Simulation summary

Compound & Symmetry & Functional & Remark & Formation enthalpy [eV atom⁻¹] \\
\hline
LaLuScAg3 & I4/mmm & DFT-r2SCAN & - & -0.28 \\
tetragonal VPtAl2 & P4/mmm & vdW-DF2 & - & -0.59 \\
cubic Na4Br3F & Pm-3m & DFT-r2SCAN & - & -2.02 \\
Ti3TaNb2W3Al3 & Imm2 & DFT-r2SCAN & - & -0.22 \\
orthorhombic Ag2ZnSiS2Te2 & Fmm2 & rVV10 & doubtful: it includes the strain energy of another functional's geometry & -0.27 \\
tetragonal Ru3ZnSi2 & P4/mmm & DFT-r2SCAN & - & -0.50 \\
orthorhombic LaSe2 & Immm & DFT-PBEsol & - & -1.69 \\
trigonal Na2LiIrBr6 & P-3m1 & rSCAN & doubtful: it includes the strain energy of another functional's geometry & -1.25 \\